{"compound": "CaMn2P2", "space_group": "P-3m1, no. 164", "method": "a calculation of effective masses (r2SCAN on HSE06+D3's structure, without spin-orbit coupling)", "mean hole effective mass mh* [mₑ]": 0.48, "hole effective mass in the lightest direction [mₑ]": 0.36, "largest principal effective mass of holes [mₑ]": 1.29, "density of states effective mass of holes mdh [mₑ]": 0.88, "splitting between the top two valence bands at the VBM [eV]": 0.00, "minimum splitting between the top two valence bands near the VBM [eV]": 0.00}
{"compound": "BaAu2H", "space_group": "Imm2", "method": "r²SCAN", "V/N [Å³ per atom]": 22.2}
{"compound": "BiSbS2I2", "space_group": "Pmc2_1, no. 26", "method": "r2SCAN+rVV10", "V/N [Å³ per atom]": 30.5}
{"compound": "sodium orthovanadate (Na3VO4)", "space_group": "Pmn2_1, no. 31", "system": "temperature: 300", "method": "r²SCAN", "phonon thermal conductivity κph in the direction where it is highest, from the Boltzmann equation with r2SCAN at 300 K [W/(m·K)]": 4.05, "worst-direction phonon thermal conductivity kph at 300 K (Boltzmann transport, r2SCAN) [W/(m·K)]": 2.95, "r2SCAN Boltzmann-transport lattice thermal conductivity anisotropy (highest/lowest direction) at 300 K": 1.37, "mean κ_lat at 300 K with no phonon–isotope scattering (r2SCAN phonon BTE) [W/(m·K)]": 3.58, "⟨Γ/ω⟩ (phonon BTE, r2SCAN, 300 K) [%]": 3.5, "relative coherence contribution to the lattice thermal conductivity at 300 K (BTE, r2SCAN) [%]": 13}
{"compound": "Pd3Tl2Se2", "space_group": "R-3m, no. 166", "method": "r²SCAN", "electrical resistivity due to phonon scattering at 300 K along the least resistive direction [μΩ cm]": 77.82, "ratio of the largest to the smallest principal resistivity": 1.06, "r2SCAN electron-phonon resistivity at 77 K in the Ziman approximation [μΩ cm]": 17.41, "r2SCAN phonon-limited TCR at 300 K [% per K]": 0.343, "τ_Drude (300 K, r2SCAN) [fs]": 6.8, "Drude plasma frequency calculated with r2SCAN [eV]": 3.01}
{"compound": "potassium auride (KAu)", "space_group": "Fm-3m, no. 225", "method": "r²SCAN", "largest principal effective mass of holes [mₑ]": 2.686, "splitting between the top two valence bands at the VBM [eV]": 0.94}
{"compound": "BiCdO2I", "space_group": "I4mm, no. 107", "method": "r2SCAN+rVV10", "formation energy from the elements [eV per atom]": -1.16}
{"compound": "SbAs3Te6", "space_group": "P3m1", "method": "HSE06", "calculated lowest direct bandgap [eV]": 0.49}
{"compound": "YbAgPb", "space_group": "P-6m2, no. 187", "method": "r²SCAN", "ρ_calc [g/cc]": 10.80, "energy above the lowest-energy combination of other phases [meV atom⁻¹]": -36, "cohesive energy (E_coh) [eV per atom]": 3.03, "density of states at the Fermi energy [per eV per atom]": 0.72}
{"compound": "Sr5Hg7Ti12O36", "space_group": "Imm2, no. 44", "method": "r²SCAN", "net spin moment [μ_B/atom]": 0.00}
{"compound": "Be3WN4", "space_group": "P-43m, no. 215", "system": "temperature: 300", "method": "Boltzmann equation in PET-MAD, on a structure that the potential relaxed and DFT didn't", "mean LTC at 300 K (phonon Boltzmann equation, machine-learned force field) [W/(m·K)]": 57.96, "largest principal value of the lattice thermal conductivity tensor at 300 K (machine learning interatomic potential, phonon BTE) [W/(m·K)]": 57.96, "lowest directional lattice thermal conductivity at 300 K from the Boltzmann transport equation with a machine-learning interatomic potential [W/(m·K)]": 57.96, "highest-to-lowest directional ratio of lattice thermal conductivity κl at 300 K obtained by solving the BTE with a machine learning potential (MLP)": 1.00, "κL,avg (300 K, isotopically pure, BTE, MLIP) [W/(m·K)]": 59.98, "average phonon broadening relative to mode frequency at 300 K from the BTE with a machine-learning force field [%]": 0.4}
{"compound": "Ta2BSe2", "space_group": "P-3m1", "method": "optB86b-vdW", "energy above the lowest-energy combination of other phases [meV atom⁻¹]": 5, "density of states at the Fermi energy [per eV per atom]": 0.38}
{"compound": "LiRuCuSi", "space_group": "F-43m", "method": "r²SCAN", "formation energy from the elements [eV per atom]": -0.32}
{"compound": "CH6B6As", "space_group": "P-3m1, no. 164", "method": "r²SCAN", "net spin moment [μ_B/atom]": 0.00}
{"compound": "LaPdH4", "space_group": "Cmcm, no. 63", "method": "GGA-PBEsol", "V/N [Å³ per atom]": 10.3}
{"compound": "RhIrBeB2", "space_group": "P4/nmm, no. 129", "method": "HSE06", "ρ_calc [g/cc]": 11.16}